First-principles data

| crystal | space group | theory | enthalpy of formation [eV per atom] |
|---|---|---|---|
| Rb₂LaPuSe₄ | P2/m, no. 10 | r²SCAN+rVV10 | -1.95 |
| ScVN₂ | R3̄m, no. 166 | r2SCAN meta-GGA | -1.71 |
| La₂Rh₂In | Immm, no. 71 | r2SCAN meta-GGA | -0.77 |
| Ba₂Ce₃Se₈ | C2/m, no. 12 | r²SCAN+rVV10 | -1.95 |
| NdPdGa | Pnma, no. 62 | r2SCAN meta-GGA | -0.89 |
| CeCoPa₂O₈ | P2/m, no. 10 | r²SCAN+U | -3.45 |
| KMnHP₃O₁₀ | P1̄, no. 2 | r²SCAN+U | -2.31 |
| Rb3K4O2I3 | Immm | r²SCAN+rVV10 | -1.46 |